First-principles data

diantimony tritelluride, 2D form; PET-MAD-S 1.6 (machine-learned potential); formation energy: -0.10 eV atom⁻¹
SiZrO4 (I-4m2, #119), Ti_Zr center, 1 in every 5, with -3.6% equibiaxial strain parallel to (001) in the ordered crystal's frame; PBE0; theoretical widest band gap in the vicinity of the Fermi level: 4.828 eV; theoretical E_gap (HOMO-LUMO): 4.828 eV [observed: undoped SiZrO4 (body-centred tetragonal, I41/amd): band gap = 6.5 eV (approximate)]